Calculated properties

Calculations on MnTi2SbO8 [No. 65] with r2SCAN+U yield an average electron effective mass of 2.70 m0.
Calculations on Tl2CdNpCl8 [No. 10] with r2SCAN+rVV10 yield an average electron effective mass of 13.00 m0.
With r²SCAN, we obtain for Na2SrCeS4 [P2/m] an average electron effective mass of 27.00 m0.
With r²SCAN, we obtain for RuPS [No. 14] an average electron effective mass of 1.30 m0.
With r2SCAN+rVV10, we obtain for C12H14Br2SiZr [No. 15] an average electron effective mass of 8.50 m0.
Calculations on BaLa2Cr2TiO9 [No. 65] with r2SCAN+U yield an average electron effective mass of 3.80 m0.
With r²SCAN, we obtain for CoCr2Se4 [No. 12] an average electron effective mass of 7.00 m0.
With r2SCAN+rVV10, we obtain for C16H12O2S [No. 2] an average electron effective mass of 6.90 m0.
Calculations on KNaMgO2 [No. 15] with r²SCAN yield an average electron effective mass of 0.41 m0.
With r²SCAN, we obtain for Zr2NiPdSn2 [No. 6] an average electron effective mass of 0.66 m0.
With r2SCAN+rVV10, we obtain for HoBiBr6 [C2] an average electron effective mass of 2.40 m0.
Calculations on C13H23ClO [No. 4] with r2SCAN+rVV10 yield an average electron effective mass of 2.10 m0.
With r2SCAN+U+rVV10, we obtain for RbNiRhBr6 [P312] an average electron effective mass of 6.60 m0.
Calculations on MgNpBr6 [No. 12] with r2SCAN+rVV10 yield an average electron effective mass of 8.10 m0.
With r2SCAN+rVV10, we obtain for Tl2AcScTe4 [No. 10] an average electron effective mass of 0.74 m0.
Calculations on K2CdBr2F2 [I4/mmm] with r2SCAN+rVV10 yield an average electron effective mass of 0.45 m0.